Calculated properties

SrNdGaO₄ (space group I4mm, #107)
functional: G₀W₀@r2SCAN
remark: 4f levels left out
minimum direct G0W0 band gap (r2SCAN starting point): 6.03 eV
energy of the minimum direct gap above Eg in r²SCAN-based G₀W₀: 0.32 eV

SrAlBS4 (space group P4/nbm)
functional: PBE
formation energy: -1.12 eV per atom

(Na, Sb)-codoped SnO (10^17 and 10^16 cm⁻³, respectively) grown at 450 °C and an anion share of 0
functional: VASP (PBEsol with hybrid band edges)
acceptor level above the valence band maximum: 0.0606 eV

GaP (dopant: Zn, doping density: 10^19.85/cm³, growth: 1000 °C at anion share 0.72)
functional: HSE (33% exact exchange) defect energies in mass action
log10 of the free hole concentration p in cm⁻³: 19.66
μ − μ_sat: 0.174 eV

thorium nitride fluoride (ThNF) (space group F-43m, #216)
functional: the learned potential PET-MAD, at its own relaxed structure and not DFT's
MLIP-relaxed volume: 15.24 Å^3/atom
formation energy from a machine learning potential at its own optimized geometries: -3.003 eV per atom
energy relative to competing phases from a machine-learning potential at its own optimized geometries: 157 meV/atom

Cd-ZIF (2-Cl, 4-H, 5-H)
functional: our DFT code (PBE-D3)
bulk modulus B: 4.88 GPa
low-frequency dielectric constant: 2.08
largest included sphere diameter: 12.4 Å

Ir₃Ge₇ (space group Im-3m, #229)
functional: r2SCAN
mean atomic volume: 16.5 Å^3/atom

titanium(III) nitride (TiN)
functional: r2SCAN, from the Fermi surface
mean intraband plasma frequency: 7.86 eV
expt.: plasma energy 7 eV

ferruccite (sodium fluoborate) (space group Cmcm, #63)
functional: r2SCAN
EST(h⁺): 2.21 eV
depth of the hole polaron level: 6.72 eV

LiMg6Zn2ScO10 (space group C2/m)
functional: HSE06
calculated smallest direct gap: 5.60 eV

indium antimonate (InSbO₄) (space group P-42₁m, #113), (110) surface, against: Si
functional: band alignment (HSE06, as a correction to r2SCAN+rVV10)
HSE06 conduction-band discontinuity Ec − Ec(Si): -2.01 eV
HSE06 valence band offset Ev(Si) − Ev(material): 3.50 eV
lowest barrier to carrier injection from silicon with the HSE06 hybrid functional: -2.01 eV

LiBaPt (space group Pnma, #62), (001) surface
functional: r2SCAN
specific surface energy: 0.59 J/m2

isolated Pb atom in bulk Ag subjected to −0.3 GPa at 295 °C
functional: PBEsol
remark: positive pressure is hydrostatic tension
ΔV_rel(solute): 8.71 Å³
frequency prefactor: 1.63 THz

AcGaSi (space group P-6m2, #187)
functional: r2SCAN
calculated density: 7.35 g/cm³
E_coh per atom: 4.38 eV per atom
total DOS at the Fermi energy: 0.267 per eV per atom

CsRu₄As₃ (space group P4/mmm, #123)
functional: r2SCAN+rVV10
formation energy: -0.23 eV per atom

Sr6YSc(BO3)6 (space group R-3)
functional: r2SCAN
calculated density: 4.19 g/cm³
decomposition energy ΔEd (compound minus competing phases): -9 meV/atom
E_coh per atom: 6.54 eV per atom

BeSnI₄ (space group Cm, #8)
functional: HSE06+D3
magnetic moment: 0.00 μB per atom

HgZn₂F₆ (space group Pbcn, #60)
functional: r2SCAN+rVV10
conduction-band density of states effective mass: 0.47 m_e
lightest principal electron mass: 0.45 m_e
maximum directional electron effective mass: 0.53 m_e
splitting between the lowest and next conduction bands at the conduction band minimum: 0.64 eV
hole DOS mass: 25.70 m_e
mh* along the lightest direction: 11.39 m_e

NpPd₂Si₂ (space group I4/mmm, #139)
functional: r2SCAN
magnetic moment: 0.00 μB per atom

Pt₂PbBi₂Sb (space group Pm, #6), (001) surface
functional: RPBE
hydrogen adsorption energy calculated with the RPBE functional: -0.15 eV
CO adsorption energy (RPBE): -0.75 eV
RPBE ΔΔE_ads (H − CO): 0.60 eV

dilithium metasilicate (Li₂SiO₃) (space group Cmc2₁, #36)
functional: r2SCAN
formation energy: -2.73 eV per atom
expt.: formation enthalpy -1648.1 kJ/mol (298 K)

D023-ZrGa3 (space group I4/mmm)
functional: r2SCAN
calculated density: 7.32 g/cm³
decomposition energy ΔEd (compound minus competing phases): -40 meV/atom
E_coh per atom: 4.07 eV per atom
total DOS at the Fermi energy: 0.21 per eV per atom

YAlF6 (space group R-3m)
functional: r2SCAN
formation energy: -3.82 eV per atom

NdGaO3 (space group Pnma), neutral O vacancy, O-rich
functional: r2SCAN
energy of formation: 5.77 eV

SrBe2N2 (space group P-3m1)
functional: r2SCAN
calculated density: 4.35 g/cm³
E_coh per atom: 4.73 eV per atom

HfO₂ at Δμ(O) = −3 eV with an atom missing from a fourfold-coordinated site adjacent to yttrium
functional: our DFT code (r2SCAN, Freysoldt)
thermal ionisation energy of the first trapped electron: 2.03 eV
ionic relaxation energy for the first excess electron: 1.05 eV
correlation energy U of the defect center: 0.662 eV

LaGdAc₂O₆ (space group C2/m, #12)
functional: r2SCAN
calculated bandgap energy: 3.76 eV

copper disulphide (CuS₂) (space group Pa-3, #205), (210) surface
functional: r2SCAN
specific surface energy: 0.45 J/m2

threefold-coordinated F in 3.2 nm HfO₂ on 1.3 nm SiO₂ with a +0.2 V dipole
functional: HSE06
E_binding: 0.000 eV

CsAu₄Sn₂ (space group Fmm2, #42), (010) surface
functional: r2SCAN
specific surface energy: 0.24 J/m2

BaTa₂V₂O₁₁ (space group R-3m, #166)
functional: r2SCAN
clamped-ion permittivity ε∞ computed with the r2SCAN functional: 4.08

Ti₅SiSb₂ (space group I4/mcm, #140)
functional: r2SCAN
magnetic moment: 0.00 μB per atom